RuI₃ [#193], point defect Fe_{Ru}, on 1 of 6 sublattice sites
functional: rVV10
density of states within about 0.4 eV of the Fermi level: 0.940 states/eV per atom
spin polarisation near the Fermi level: 1.33 %
net spin moment of the cell: 2.243 μB
largest spin moment on one atom: 3.233 μB

GeSi₇C₂ [#8]
functional: PET-OMat-S (machine-learned potential)
volume: 17 Å³ per atom

TiAgAl₂ [#119]
functional: EAM (force field)
remark: doubtful: it relaxed to a cell whose proportions differ from the given one's by over 8%
volume: 17 Å³ per atom

Ca₃Ag₇Zn₂ [#12], point defect V_{Zn} (q = 0), pure-element reservoirs, 36-atom supercell
functional: r2SCAN+D3(BJ)-ATM
remark: doubtful: it includes the strain energy of another functional's geometry
defect formation energy: 0.7 eV